DFT results

H-terminated Si(100)-(2×1) (one H per dimer atom) after addition of 0.8 HF per nm², recoil ejection of SiHF from the surface, whole SiHF group kicked along the outward surface normal, 2 Si–Si bonds to the surface, group's Si atom 1.34 Å below the topmost atom, 1.18 nm² cell, 0 K by DFT-r2SCAN (remark: Bader's method divides the host's own bonds unreliably) → Bader charge of the kicked Si (before the kick) 1.34 e, mean Bader charge of the Si bonded to it (before the kick) 0.03 e